Computed values

compound, symmetry, system, functional, remark, lattice thermal conductivity at 300 K for a defect concentration of 1 × 10²¹ cm⁻³ [W/mK]
3C-SiC, "F-43m, no. 216", "Hf_C defect, charge +2, Hf relaxed off the site, like an interstitial beside a vacancy, no free-carrier scattering", r²SCAN + T-matrix and Boltzmann transport, "this method missed its lab check on dopants that give free carriers; the defect's scattering is probably a little low; may not be converged in the phonon mesh; rough, as it's largely extrapolated to long waves", 35.0